First-principles data

## Al₂Ga₂Zn₄CaLi (C222)
WC results
V/N: 18.1 A^3/atom

## Zr₆CN₅ (P4/mmm)
TM results
V/N: 12.2 A^3/atom

## PtScMg (Cmcm), -3% biaxial strain in the (001) plane
PET-OMat-S (machine-learned potential) results
V/N: 18.4 A^3/atom

## Ga₅Mg (R32)
PBEsol results
V/N: 18.0 A^3/atom

## Ti4CN3 (P2/m)
HSE12 results
V/N: 9.4 A^3/atom

## MoTi₄Nb₃ (P4/mmm)
PET-OMat-S (machine-learned potential) results
V/N: 17.1 A^3/atom

## RhZrHf₂ (P4/mmm)
SG4 results
V/N: 19.2 A^3/atom

## MgWS4 (P2/c), -3% biaxial strain in the (100) plane
PBEsol results
V/N: 19.6 A^3/atom